Calculated properties

At the PBEsol on HSE06 geometries level, an Ir atom occupying a Sn lattice site in rutile stannic oxide (P4_2/mnm, tetragonal) (charge +2, spin 1/2, about D2h symmetry, nucleus: O with 3 Sn at 2.05 to 2.08 Å, 3.8 Å from the atom with the most spin, mean of 4 alike) shows an isotropic part of the ¹⁷O hyperfine tensor of -3.61 MHz, an A_dip(¹⁷O) (A∥ = A_iso + 2A_dip) of -1.51 MHz, a ¹⁷O quadrupole coupling constant of 6.56 MHz and an integrated spin magnetization in the atom's Voronoi volume of 0.009 electrons.

At the DD-PBE0 on HSE06 geometries level, a Tc atom occupying a Ge lattice site in tetragonal germania (charge -1, spin 1, about D2h symmetry, nucleus: O with 2 Ge at 1.84 Å and 1 Tc at 2.00 Å, 2.0 Å from the atom with the most spin, mean of 2 alike) shows an isotropic part of the ¹⁷O hyperfine tensor of 4.17 MHz, an A_dip(¹⁷O) (A∥ = A_iso + 2A_dip) of -2.77 MHz, a ¹⁷O quadrupole coupling constant of 7.15 MHz and an integrated spin magnetization in the atom's Voronoi volume of 0.069 electrons.

At the r2SCAN on HSE06 geometries level, the La–Y complex (La(Hf)–Y(Hf)) in HfZrO4 (HZO) (Pc, monoclinic) (polar orthorhombic phase, Hf and Zr in alternate (001) planes, charge -1, spin 1/2, about C1 symmetry, nucleus: O with 2 Hf at 2.05 to 2.14 Å and 1 Zr at 2.16 Å, 4.58 Å from the atom with the most spin) (remark: this charge is never the stable one; in a test radical the isotropic part was over 25% off the all-electron value) shows an isotropic part of the ¹⁷O hyperfine tensor of -5.93 MHz and an A_dip(¹⁷O) (A∥ = A_iso + 2A_dip) of -5.88 MHz.

At the HSE06 level, a Ge atom occupying a La lattice site in hexagonal lanthana (P-3m1, trigonal) (charge 0, spin 1/2, about C3v symmetry, nucleus: O with 1 Ge at 1.93 Å and 3 La at 2.51 to 2.56 Å, 1.93 Å from the atom with the most spin, mean of 3 alike) (remark: this charge is never the stable one) shows an isotropic part of the ¹⁷O hyperfine tensor of -101 MHz, an A_dip(¹⁷O) (A∥ = A_iso + 2A_dip) of -20.2 MHz, a ¹⁷O quadrupole coupling constant of -4.63 MHz, an EFG asymmetry parameter η of 0.07, an integrated spin magnetization in the atom's Voronoi volume of 0.139 electrons and a net s-electron spin within the atom's projector augmented-wave sphere of 0.012 electrons.

According to r2SCAN on HSE06 geometries, the S–H complex (S(O)–H(i)) in monoclinic hafnia (P2_1/c, monoclinic) (charge 0, spin 1/2, on the O site with 3 Hf at a mean 2.08 Å, about C1 symmetry, nucleus: O with 3 Hf at 2.08 to 2.12 Å, 4.16 Å from the atom with the most spin) (remark: this charge is never the stable one; in a test radical the isotropic part was over 25% off the all-electron value) has an isotropic part of the ¹⁷O hyperfine tensor of -15.9 MHz and an A_dip(¹⁷O) (A∥ = A_iso + 2A_dip) of -4.63 MHz.

According to PBEsol on HSE06 geometries, the Ti–vacancy complex (Ti(Mg)–V(Mg)) in periclase (magnesia) (charge -1, spin 1/2, about Cs symmetry, nucleus: O with 6 Mg at 2.08 to 2.14 Å, 4.69 Å from the atom with the most spin, mean of 2 alike) has an isotropic part of the ¹⁷O hyperfine tensor of -0.75 MHz, an A_dip(¹⁷O) (A∥ = A_iso + 2A_dip) of -0.18 MHz, a ¹⁷O quadrupole coupling constant of 0.28 MHz and an integrated spin magnetization in the atom's Voronoi volume of 0.001 electrons.

At the HSE06 level, the Al–F complex (Al(Ti)–F(O)) in tetragonal STO (I4/mcm, tetragonal) (charge +1, spin 1/2, on the O site with 4 Sr and 2 Ti at a mean 2.49 Å, about C1 symmetry, nucleus: O with 2 Ti at 1.94 to 1.99 Å and 3 Sr at 2.62 to 2.83 Å, 2.83 Å from the atom with the most spin) (remark: some of the distortion may be the host's own) shows an isotropic part of the ¹⁷O hyperfine tensor of -6.00 MHz, an A_dip(¹⁷O) (A∥ = A_iso + 2A_dip) of -5.48 MHz, a ¹⁷O quadrupole coupling constant of -1.37 MHz, an EFG asymmetry parameter η of 0.68, an integrated spin magnetization in the atom's Voronoi volume of 0.031 electrons and a net s-electron spin within the atom's projector augmented-wave sphere of 0.001 electrons.

According to DD-PBE0 on HSE06 geometries, the Li–H complex (Li(Ga)–H(i)) in monoclinic gallium(III) oxide (charge 0, spin 1/2, on the Ga site with 4 O at a mean 1.84 Å, about C1 symmetry, nucleus: O with 2 Ga at 1.89 to 2.00 Å and 1 Li at 1.90 Å, with the most spin) has an isotropic part of the ¹⁷O hyperfine tensor of -61.1 MHz, an A_dip(¹⁷O) (A∥ = A_iso + 2A_dip) of -127 MHz, a ¹⁷O quadrupole coupling constant of -12.7 MHz and an integrated spin magnetization in the atom's Voronoi volume of 0.832 electrons.

At the PBEsol on HSE06 geometries level, N on O's site next to Ti on Zr's site in monoclinic ZrO2 (P21/c) (charge 0, spin 1/2, on the O site with 3 Zr at a mean 2.09 Å, about C1 symmetry, nucleus: O with 3 Zr at 2.14 to 2.23 Å and 1 Ti at 2.35 Å, 2.91 Å from the atom with the most spin) (remark: this charge is never the stable one) shows an isotropic part of the ¹⁷O hyperfine tensor of -6.62 MHz, an A_dip(¹⁷O) (A∥ = A_iso + 2A_dip) of -3.53 MHz, a ¹⁷O quadrupole coupling constant of -1.37 MHz and an integrated spin magnetization in the atom's Voronoi volume of 0.023 electrons.

According to DD-PBE0 on HSE06 geometries, an Au atom occupying a Ga lattice site in InGaZnO4 (IGZO) (P2/m, monoclinic) (Ga and Zn ordered in rows, charge -1, spin 1/2, about Cs symmetry, nucleus: O with 1 Au at 2.07 Å and 3 In at 2.17 to 2.21 Å, 2.07 Å from the atom with the most spin) has an isotropic part of the ¹⁷O hyperfine tensor of -41.3 MHz, an A_dip(¹⁷O) (A∥ = A_iso + 2A_dip) of -12.7 MHz, a ¹⁷O quadrupole coupling constant of -3.20 MHz and an integrated spin magnetization in the atom's Voronoi volume of 0.078 electrons.

At the DD-PBE0 on HSE06 geometries level, the C–N complex (C(N)–N(O)) in sinoite (disilicon dinitride oxide) (charge +1, spin 1/2, about C1 symmetry, nucleus: O with 2 Si at 1.61 to 1.62 Å, 4.95 Å from the atom with the most spin) shows an isotropic part of the ¹⁷O hyperfine tensor of -1.01 MHz, an A_dip(¹⁷O) (A∥ = A_iso + 2A_dip) of -0.18 MHz, a ¹⁷O quadrupole coupling constant of -5.34 MHz and an integrated spin magnetization in the atom's Voronoi volume of 0.001 electrons.

At the HSE06 level, an Ir atom occupying an In lattice site in bixbyite indium(III) oxide (Ia-3, cubic) (charge +3, spin 3/2, on the In site with 6 O at a mean 2.18 Å, about S6 symmetry, nucleus: O with 1 Ir at 1.93 Å and 3 In at 2.27 to 2.38 Å, 1.93 Å from the atom with the most spin, mean of 6 alike) shows an isotropic part of the ¹⁷O hyperfine tensor of -4.25 MHz, an A_dip(¹⁷O) (A∥ = A_iso + 2A_dip) of 4.97 MHz, a ¹⁷O quadrupole coupling constant of -4.69 MHz, an EFG asymmetry parameter η of 0.25, an integrated spin magnetization in the atom's Voronoi volume of 0.164 electrons and a net s-electron spin within the atom's projector augmented-wave sphere of 0.003 electrons.

According to HSE06, a Ru atom occupying an Al lattice site in corundum (aluminum oxide) (charge +1, spin 1, about C1 symmetry, nucleus: O with 3 Al at 1.88 to 2.05 Å and 1 Ru at 1.99 Å, 1.99 Å from the atom with the most spin) has an isotropic part of the ¹⁷O hyperfine tensor of -1.65 MHz, an A_dip(¹⁷O) (A∥ = A_iso + 2A_dip) of -3.75 MHz, a ¹⁷O quadrupole coupling constant of 3.54 MHz, an EFG asymmetry parameter η of 0.82, an integrated spin magnetization in the atom's Voronoi volume of 0.032 electrons and an integrated p spin density inside the atomic PAW sphere of 0.017 electrons.

At the PBEsol on HSE06 geometries level, an oxygen divacancy (V(O)–V(O)) in ZrSiO4 (zirconium orthosilicate) (I4_1/amd, tetragonal) (charge -1, spin 1/2, about C2 symmetry, nucleus: O with 1 Si at 1.64 Å and 2 Zr at 2.12 to 2.23 Å, 2.23 Å from the atom with the most spin, mean of 2 alike) (remark: this charge is never the stable one) shows an isotropic part of the ¹⁷O hyperfine tensor of 0.83 MHz, an A_dip(¹⁷O) (A∥ = A_iso + 2A_dip) of -1.58 MHz, a ¹⁷O quadrupole coupling constant of -2.90 MHz and an integrated spin magnetization in the atom's Voronoi volume of 0.025 electrons.

At the r2SCAN on HSE06 geometries level, the Zr–K complex (Zr(Si)–K(i)) in quartz (silicon dioxide) (P3_221, trigonal) (charge 0, spin 1/2, about C1 symmetry, nucleus: O with 2 Si at 1.62 Å, 3.31 Å from the atom with the most spin) (remark: this charge is never the stable one; in a test radical the isotropic part was over 25% off the all-electron value) shows an isotropic part of the ¹⁷O hyperfine tensor of -20.0 MHz and an A_dip(¹⁷O) (A∥ = A_iso + 2A_dip) of -0.83 MHz.

According to PBEsol on HSE06 geometries, a vanadium atom occupying a Ti lattice site in anatase (titania) (charge +2, spin 1/2, about C1 symmetry, nucleus: O with 2 Ti at 2.07 to 2.23 Å and 1 V at 2.09 Å, with the most spin) (remark: a lower, rearranged state exists) has an isotropic part of the ¹⁷O hyperfine tensor of -26.4 MHz, an A_dip(¹⁷O) (A∥ = A_iso + 2A_dip) of -99.5 MHz, a ¹⁷O quadrupole coupling constant of -9.89 MHz and an integrated spin magnetization in the atom's Voronoi volume of 0.690 electrons.